DFT results

At the DFT-PBEsol level, Co1 Rb1 Se2 [I-4m2] (remark: without LO-TO splitting) shows a top optical phonon of 315 cm-1.